Task: estimate the r²SCAN+rVV10 result for the 237Np Mössbauer spectrum of Pb2Np3S8 [C2/m].
Answer: mean IS (vs. NpAl2) -4 mm/s

Task: estimate the r2SCAN result for the 237Np Mössbauer spectrum of CsSrNp2O7 [C2/m].
Answer: mean IS (vs. NpAl2) -44 mm/s

Q: What does r2SCAN give for the 237Np Mössbauer spectrum of BaNp4O12 [C2/m]?
A: The mean IS (vs. NpAl2) is -45 mm/s.

Task: estimate the r2SCAN result for the 237Np Mössbauer spectrum of Cs3SrNp2O9 [P3m1].
Answer: mean IS (vs. NpAl2) -68 mm/s